Computed values

Within rSCAN, CoPdNi<sub>6</sub>Ge<sub>4</sub>Si<sub>4</sub> (space group Cm, #8) (remark: doubtful: it includes the strain energy of another functional's geometry) is found to have a formation energy per atom of -0.3 eV per atom.
Within DFT (PBE), Pd<sub>3</sub>RuPt<sub>2</sub>Si<sub>3</sub> (space group Amm2, #38) (remark: doubtful: it includes the strain energy of another functional's geometry) is found to have a formation energy per atom of -0.6 eV per atom.